crystal  case  method  remark  result
a-InGaZnO (In:Ga:Zn = 2:3:1) with one O atom replaced by N  O site, originally CN = 3 with r(O–Ga) = 1.81, 1.87 Å and r(O–In) = 2.25 Å  DFT (r2SCAN)  a learned potential made the glass; not checked against measurements, and a related check on crystals missed; one site in one model  transition level above valence band (+1/-1) 0.71 eV
Ag(111)-supported Pd2 cluster  lowest-energy geometry found, no chemical reaction with the support  RPBE  the same calculation in r2SCAN+rVV10 missed its lab check  binding energy per atom against isolated adatoms (positive if bound) 0.16 eV; energy to detach one atom as an isolated adatom 0.32 eV; binding energy per atom against free atoms (positive if bound) 2.23 eV
free-standing 4-cation-layer film of hexagonal P-3m1 La₂O₃ with (0001) faces  3.9 × 3.9 × 6.1 Å cell setting, 2×2 lateral supercell, uptake of 5 HF per 53 Å² of each surface  r2SCAN+rVV10  not checked against measurements; the film left that phase as it relaxed, and what it became depends on the search; the phase may yet survive in DFT  mean bond length in cation layer 1 (counted from the surface, mean of both faces) 2.492 Å; mean bond length in cation layer 2 (counted from the surface, mean of both faces) 2.442 Å
adsorbate-free rutile-type GeO₂(110)  ordered monolayer of C6H6O (R-OH → RO* + H*, R = phenyl, H* on a surface anion)  r2SCAN+rVV10 on rev-vdW-DF2 geometries  not checked against measurements; sensitive to the slab's thickness; a small difference, which magnifies errors  reaction energy per added molecule (on going from 2.80 to 3.74 per nm², negative if favourable) -0.9 eV